Calculated properties

Within harmonic transition-state theory on rev-vdW-DF2, the reaction NiCp2* → Ni(cyclo[CCHCHCHCH])(Cp)* + H* on Ni/Si-terminated NiSi(111) precovered with 3.9 I per nm² (cell cross-section 1.54 nm^2) (remark: this method missed its lab check on clean surfaces' barriers; any barrier to entering the layer is left out; may be too fast, as any rise to the separated fragments isn't counted) is found to have a log10 γ (reaction probability per gas-phase collision with the surface, no blocking by the layer, 300 °C) of -0.6.